DFT results

r²SCAN ΔSCF on r²SCAN+rVV10 geometries predicts that a surface O atom (bonded to O and 4 La; 2.2 Å below the adsorbate-free surface's top heavy atom) beside reacted F2 (split into 2 × F (on La)) on pristine (0001) facet of hexagonal-phase La2O3 (coverage 0.83 × 10¹⁴ cm⁻²) (remark: its lab check passed, but had no case like this; the substrate's O line converged slowly; other products may be lower) has an O 1s XPS shift due to initial-state effects, measured from the substrate's own peak of 2.64 eV.